Calculations on BeZnS2 (P3m1) (+3% uniaxial strain along [0001]) with PBEsol (remark: without LO-TO splitting) yield a highest optical phonon frequency at Γ of 536 cm⁻¹.

Calculations on trigonal Pb<sub>2</sub>BaP<sub>2</sub> (P-3m1, trigonal) with PBEsol (remark: without LO-TO splitting) yield a highest optical phonon frequency at Γ of 220 cm⁻¹.

With PBEsol, we obtain for D03 AlCu<sub>3</sub> ((001) biaxial strain, ε = +2.4%) (remark: without LO-TO splitting) a highest optical phonon frequency at Γ of 296 cm⁻¹.

Calculations on trigonal ZnBeSeTe (P3m1, trigonal) with PBEsol (remark: without LO-TO splitting) yield a highest optical phonon frequency at Γ of 510 cm⁻¹.

With r2SCAN, we obtain for cubic Mo<sub>2</sub>NbTa (Fm-3m, cubic) (remark: without LO-TO splitting) a highest optical phonon frequency at Γ of 248 cm⁻¹.

Calculations on SnSiO4 (I-4) with PET-OMAD-S (machine-learned potential) (remark: without LO-TO splitting) yield a highest optical phonon frequency at Γ of 933 cm⁻¹.

With PBEsol, we obtain for tetragonal TaHfC<sub>2</sub> (P4/nmm, tetragonal) (remark: without LO-TO splitting) a highest optical phonon frequency at Γ of 628 cm⁻¹.

Calculations on NiH (Fm-3m) with PBE (remark: without LO-TO splitting) yield a highest optical phonon frequency at Γ of 525 cm⁻¹.

Calculations on rock-salt scandium monoarsenide (+2.4% biaxial (001) strain at constant perpendicular cell length) with MACE-MPA-0 (machine-learned potential) (remark: without LO-TO splitting) yield a highest optical phonon frequency at Γ of 218 cm⁻¹.

Calculations on SrMg2As2 (P-3m1) with PBEsol (remark: without LO-TO splitting) yield a highest optical phonon frequency at Γ of 267 cm⁻¹.

With PBEsol, we obtain for tetragonal AlCuTi<sub>2</sub> (P4/mmm, tetragonal) (remark: without LO-TO splitting) a highest optical phonon frequency at Γ of 318 cm⁻¹.

With PBEsol, we obtain for trigonal NbHfC<sub>2</sub> (P-3m1, trigonal) (remark: without LO-TO splitting) a highest optical phonon frequency at Γ of 639 cm⁻¹.